First-principles data

WNbO4 [Cm, No. 8] was studied in DFT (PBE), where its calculated band gap equals 0.00 eV.
The (100) surface plane of PdPtMgCa2 [Imm2, No. 44] (4.3 Å slab) was studied in DFT (PBE), where its calculated band gap equals 0.00 eV.
Sc2Ge4TaNbO16 [C2, No. 5] was studied in HSE06 hybrid DFT, where its calculated band gap equals 4.49 eV.
SiO2 [P6422] was studied in DFT (PBEsol), where its calculated band gap equals 5.49 eV. In experiments on SiO2 (amorphous, fused silica), the band gap is 9.0 eV (298 K).
Within HSE06 hybrid DFT, Al2CS [R3m, No. 160] is found to have a calculated band gap of 1.65 eV.
Within r2SCAN meta-GGA, the (110) surface plane of rock-salt BaS (9.1 Å slab) is found to have a calculated band gap of 2.52 eV. As measured, bulk BaS (rock salt, Fm-3m) has a band gap of 3.8 eV.
GaAl3Sc2 [R-3m, No. 166] was studied in r2SCAN meta-GGA, where its calculated band gap equals 0.00 eV.
Within SCAN, a (001) slab of VSi2 (about 10 Å thick, with tantalum in place of the outermost vanadium) is found to have a calculated band gap of 0.00 eV.